DFT results

- rock-salt neodymium nitride(210) slab, outermost layer half a layer of NdN, subsurface NdN: r²SCAN outer atoms move out from slab middle (Nd) -0.06 Å, outer atoms move out from slab middle (N) -0.20 Å